GGA-PBEsol run on GeSi9 (I-4), As substituting for Ge, 1 in 4 finished: ΔE_sub = 0.37 eV
SevenNet-0 (machine-learned potential) run on Ge2PdPt (Pmn2_1) finished: bulk modulus B = 122 GPa